DFT results

Compound & Symmetry & System & Theory & Remark & Result \\
\hline
Na3SbTe4 & Cmmm & - & WC & - & DOS within ~0.2 eV of E_F 0.339 states/eV per atom \\
Hf3Ge2 & P4/mbm & +6.75% shear strain between [001] and [110] & r2SCAN meta-GGA & - & DOS within ~0.2 eV of E_F 0.614 states/eV per atom; strain-induced change in total energy 29.12 meV/atom; shear stress component 7.344 GPa \\
Sc6CuGa2 & P-62m, No. 189 & - & DFT (PBEsol) & doubtful: the average over energy may be far from the value at the Fermi level itself, and can even change the other way & DOS within ~0.2 eV of E_F 1.538 states/eV per atom \\
Sr2Pd4Si3 & I-4m2 & - & OFR2 & doubtful & DOS within ~0.2 eV of E_F 0.678 states/eV per atom \\
HfTe & P63/mmc, No. 194 & - & HSE06 hybrid DFT & - & DOS within ~0.2 eV of E_F 0.265 states/eV per atom \\
Sc3PBi2 & P-3m1, No. 164 & - & MS0 & - & DOS within ~0.2 eV of E_F 0.246 states/eV per atom \\
SnCd2STe2 & P-3m1 & on the lattice of SnGe2STe2 & r2SCAN meta-GGA & - & DOS within ~0.2 eV of E_F 0.146 states/eV per atom \\
Ru2Co4Ag & R3m, No. 160 & - & DFT (PBEsol) & - & DOS within ~0.2 eV of E_F 1.320 states/eV per atom; electron spin polarization in an energy window around E_F -25.65 %; highest spin moment of any atom 1.682 μB \\